DFT results

compound, symmetry, theory, enthalpy of formation [eV/atom]
SrOs₂B₂ (strontium osmium boride), "Fddd, orthorhombic", DFT (PBEsol), -0.1
LaAgSi (lanthanum silver silicide), "P6̄m2, hexagonal", r2SCAN meta-GGA, -0.6